Calculated properties

rhombohedral tetracesium lead hexabromide
functional: DFT (r2SCAN)
energy required to separate the solid into free neutral atoms: 3.04 eV atom⁻¹

CaAl2Si2O7(OH)2·H2O (Cmcm)
functional: DFT (r2SCAN)
energy required to separate the solid into free neutral atoms: 5.52 eV atom⁻¹

YAlO3 (yttrium orthoaluminate) (Pnma)
functional: r²SCAN+rVV10
energy required to separate the solid into free neutral atoms: 7.04 eV atom⁻¹

CsNO3 (P31), on the r2SCAN structure
functional: diffusion Monte Carlo
energy required to separate the solid into free neutral atoms: 3.64 eV atom⁻¹

CaSnSiO5 (C2/c)
functional: DFT (r2SCAN)
energy required to separate the solid into free neutral atoms: 5.75 eV atom⁻¹

KSi2P3 (C2/c)
functional: DFT (r2SCAN)
energy required to separate the solid into free neutral atoms: 3.83 eV atom⁻¹

orthorhombic nickel monosilicide (Pnma), at the r2SCAN geometry
functional: RPA
energy required to separate the solid into free neutral atoms: 4.75 eV atom⁻¹

hexagonal indium nitride
functional: DFT (r2SCAN)
energy required to separate the solid into free neutral atoms: 3.69 eV atom⁻¹
measured: cohesive energy 3.86 eV per atom (heats of formation)